Calculated properties

Formula & Space group & Method & Remark & Energy of mixing ΔE$_{mix}$ (reference states: Ta$_3$Co$_2$Cu and Nb$_3$Co$_2$Cu, both in space group P4/mmm) [meV per atom] \\
\hline
Ta$_2$NbCo$_2$Cu & I4/mmm, No. 139 & BEEF-vdW & doubtful: it includes the strain energy of another functional's geometry & -6.134 \\